DFT results

formula & symmetry & case & method & remark & result & experiment \\
\hline
ScAgCuMg & F-43m & - & LDA & doubtful: it includes the strain energy of another functional's geometry & enthalpy of formation -0.24 eV/atom & - \\
ordered Hf$_{0.5}$Ti$_{0.5}$Se$_{2}$ & Pmn2$_{1}$ & using the HfTiS$_{4}$ cell parameters & r²SCAN & - & average distance from each atom to its closest neighbor 2.443 angstrom; mean first-shell distance ⟨R⟩ for the Se site 2.504 angstrom & - \\
Sr$_{2}$LuSbO$_{6}$ & C2/m & - & HSE06 & - & calculated direct band gap 5.608 eV & - \\
WTi$_{3}$C$_{4}$ & I4/mmm & - & PBEsol & - & volume 9.9 A^3/atom & - \\
Zr$_{3}$Ta$_{3}$SiAs$_{2}$ & P-62m & - & AM05 & - & density of states within about 0.2 eV of the Fermi energy 1.111 states/eV per atom & - \\
TiTeSe$_{2}$S$_{2}$ & P-1 & (100) biaxial strain, ε = +3.6% & rVV10 & - & strain energy per atom 13.87 meV per atom; avg. in-plane stress (+ = tension) 2.317 GPa & - \\
VSb$_{2}$ & I4/mcm & (110) biaxial strain, ε = -1% & WC & - & density of states within about 0.2 eV of the Fermi energy 0.846 states/eV per atom & - \\
Mg2SSe & I-42d & - & r²SCAN & - & calculated density 2.714 g/cm3; average distance from each atom to its closest neighbor 2.487 angstrom; unit cell dimension a 5.807 angstrom; unit cell dimension c 11.59 angstrom; average Mg-site bond length (4 nearest neighbors) 2.514 angstrom & - \\
CuInAlGa3O8 & R3m & - & r²SCAN & - & enthalpy of formation -2.02 eV/atom & - \\
Co4Ni2Al5In & I4/mmm & - & HISS & - & calculated energy band gap 0.00 eV & - \\
BaCu2HfS4 & I222 & -1.2% uniaxial strain along [100] & r²SCAN & - & longest Hf–neighbour distance in the first coordination sphere 2.402 angstrom; mean ε$_{trans}$ 0.441 % & - \\
Ta$_{6}$CSb & R-3 & - & optB88-vdW & - & density of states within about 0.2 eV of the Fermi energy 0.743 states/eV per atom & - \\
Ti$_{8}$NbVCo$_{2}$ & I4/mmm & (001) biaxial strain, ε = +3% & MACE-MPA-0 (machine-learned potential) & - & volume 15.7 A^3/atom & - \\
LaPdAsF & P4/nmm & - & PBEsol & - & volume 17.7 A^3/atom & - \\
TaW & Fd-3m & - & optPBE-vdW & without LO-TO splitting & highest phonon wavenumber at q = 0 (without LO–TO splitting) 190 cm⁻¹ & - \\
Zr$_{2}$TiAuN & P4/mmm & using the Zr$_{2}$VAuN cell parameters & WC & - & density of states within about 0.2 eV of the Fermi energy 0.824 states/eV per atom; electron spin polarization in an energy window around E$_{F}$ -8.54 %; maximum local spin moment 0.247 μB & - \\
Ir$_{2}$Te & P6$_{3}$/mmc & - & PBEsol & - & lowest zone-center optical phonon frequency (negative if imaginary) 61.88 cm⁻¹ & - \\
ordered CdBr$_{1.5}$Cl$_{1.5}$ & C2 & at a pressure of 0.5 GPa & PBEsol & without LO-TO splitting & highest phonon wavenumber at q = 0 (without LO–TO splitting) 262 cm⁻¹ & - \\
Al$_{4}$NP$_{2}$Bi & Pmm2 & using the Ga$_{4}$NP$_{2}$Bi cell parameters & PET-OMAD-S (machine-learned potential) & - & lowest zone-center optical phonon frequency (negative if imaginary) 59.75 cm⁻¹ & - \\
ordered In$_{0.2}$Al$_{0.8}$P & I-4 & - & LDA & - & hole eff. mass (directional harmonic avg.) 0.317 m_0 & - \\
CuAl2-type In2Cu & I4/mcm & +4.5% shear strain between [001] and [100] & HSE06 & - & lowest zone-center optical phonon frequency (negative if imaginary) 67.61 cm⁻¹ & - \\
Co$_{3}$Cu & I4/mmm & - & r2SCAN+SOC & - & magnetization M 1.43 μ_B/atom & - \\
R-Nb$_{2}$O$_{5}$ & - & - & r²SCAN & without LO-TO splitting & highest phonon wavenumber at q = 0 (without LO–TO splitting) 826 cm⁻¹ & highest zone-centre phonon 995 cm⁻¹ (N, 298 K) \\
Mg3BN3 & P4/mmm & -3% biaxial strain in the (001) plane & N12-SX & - & calculated direct band gap 1.987 eV & - \\